First-principles data

With transition-state theory on rev-vdW-DF2//r²SCAN+rVV10, we obtain for the reaction HfCp(OMe)3 → C8H13HfO3* + H* (by C-H scission; HfCp(OMe)3 = (cyclopentadienyl)trimethoxohafnium) at a full inhibitor layer of acetic acid (bound by AcOH → C2H3O2* + ½ H2; 7.4 per nm²) on clean W(110) (1.48 nm² cell, gas at 10 Pa) (remark: not checked against measurements; assumes that the H is carried off; the inhibitors move aside, over an unknown barrier; with estimated vibrations) a log10 of the net rate per site in s⁻¹ at 150 °C, for this reaction in the absence of competing ones of -36.0, a log10 of the net rate per site in s⁻¹ at 250 °C, for this reaction in the absence of competing ones of -30.5 and a log10 of the net rate per site in s⁻¹ at 350 °C, for this reaction in the absence of competing ones of -26.8.

Calculations on the H-transfer step from adsorbed CH₂CHC(O)CHCC to the Rh(211) surface, CH₂CHC(O)CHCC* → CHCHC(O)CHCC* + H* with rev-vdW-DF2 (remark: not checked against measurements) yield a reaction energy for separately adsorbed reactants and products of 0.11 eV.

Calculations on rock-salt MgO ((111) film at -1% biaxial strain, space group R-3m, pseudocubic axes a ≤ b ≤ c, single domain at 0 K and fixed strain) with r²SCAN+rVV10 with PBEsol's Born charges and ε∞ (remark: not checked against measurements; r2SCAN+rVV10 misses the rise in permittivity seen in real (Be,Mg)O films) yield a relative permittivity normal to the film between −1 and +1 MV/cm of 9.06, a P(1 MV/cm) − P(0) along the film normal of 0.71 μC cm⁻² and a stored energy density U (E = 1 MV/cm, out of plane) of 0.36 J/cm³.

With r²SCAN+rVV10, we obtain for Gd/Nb co-doped tetragonal Hf₀.₅Zr₀.₅O₂ (P42/nmc) with 12.5% Gd and 12.5% Nb on the cation sites (stress-free, one quasi-random Hf12Zr12Gd4Nb4O64 cell) a mean Bader charge on Gd atoms of 2.23 e, a mean Bader charge on Hf atoms of 2.74 e, a mean Bader charge on Zr atoms of 2.70 e, a mean Bader charge on Nb atoms of 2.83 e and a mean Bader charge on O atoms of -1.34 e.